- adsorbed CCHCHCCHC on Rh(111) with preadsorbed I at 3.0 atoms/nm², A = 1.01 nm²: rev-vdW-DF2 shortest bond from adsorbate C to surface Rh 1.93 Å, longest C-C bond length within the adsorbate 1.43 Å, longest C-H bond length within the adsorbate 1.10 Å